Computed values

Compound & Case & Theory & Remark & Result \\
\hline
slab model of the monoclinic HfO$_{2}$ (100) surface (P21/c, free-standing, 7 cation layers) & clean surface & r²SCAN+rVV10 & not checked against measurements & mean d(M–O_2c) on the lower-E$_{vac}$ face 2.03 angstrom; average Bader charge of O bonded to 2 cations at the surface with the lower vacuum level -1.27 e; mean d(M–O_3c) on the lower-E$_{vac}$ face 2.07 angstrom; average Bader charge of O bonded to 3 cations at the surface with the lower vacuum level -1.29 e \\
freestanding (112)-oriented tetragonal Hf$_{0.5}$Zr$_{0.5}$O$_{2}$ (P42/nmc) thin film with a thickness of 6 cation layers & indexed with a = 3.6 Å, b = 3.6 Å, c = 5.2 Å, alternating Hf/Zr layers, no adsorbates & r²SCAN+rVV10 & not checked against measurements; the film left that phase as it relaxed, and what it became depends on the search & mean cation–O bond length for 2-coordinate O at the surface 2.00 angstrom; mean QTAIM charge of surface O with 2 nearest-neighbour cations -1.25 e; mean cation–O bond length for 3-coordinate O at the surface 2.10 angstrom; mean QTAIM charge of surface O with 3 nearest-neighbour cations -1.31 e \\